Simulation summary

I atom transfer from adsorbed Al(CH₃O)I₂ to the Al-terminated Al₃Ta(110) surface, leaving Al(CH₃O)I* by rev-vdW-DF2 (remark: this method missed its lab check) -> reaction barrier measured from the adsorbed reactant 0.47 eV, apparent activation barrier, referenced to the gas-phase reactant -2.61 eV
gas-phase ion-pair formation e⁻ + RhCp(thf) → Rh(thf)⁺ + Cp⁻ + e⁻, thf: tetrahydrofuran by r²SCAN-D4//ωB97X-D3(BJ) (remark: not checked against measurements) -> Eth (thermochemical, 0 K) 7.79 eV
the second transition state in the aqueous cleavage of the Si-Cl bond of SiCl(OH)2-Cl by acid hydrolysis with H3O⁺, 3 further explicit waters, etchant at 1 mol/L, associative path; at this point: Si-Cl breaks and H transfer by B3LYP-D4/C-PCM -> d(Si–Cl) for the bond to the leaving group 2.359 Å, unsigned wavenumber of the imaginary mode 340 cm-1
gaseous c-Si5H10, name: cyclopentasilane by binary-encounter-Bethe (BEB) theory on Hartree-Fock orbitals with an ωB97M-V threshold -> maximum total electron ionization cross section σ_max 20.3 Å²